Simulation summary

Q: What does hybrid DFT (HSE06) give for Na5Ca7Co4N12 (Pm, #6)?
A: The calculated Eg (direct) is 1.56 eV.